Calculated properties

amorphous form of InGaZnO₄, In atom (bonded to 5 O; 3.50 Å from the defect) at interstitial H (charge -1; as H on metal; nearest metals Ga at 1.5 Å, Zn at 2.3 Å, Ga at 2.5 Å, Ga at 2.9 Å and Zn at 3.0 Å) | r2SCAN (remark: not checked against measurements; a learned potential made the glass; the structure isn't a minimum in HSE06; usually not the lowest form at this charge; without the cell's charged background, about 0.2 eV higher per unit of positive charge; with the core hole its sign may differ) | In 1s BE shift (initial state only) vs. mean In BE of the defect-free film: -0.28 eV | defect-induced initial-state shift in the In 1s binding energy of the same atom: 0.25 eV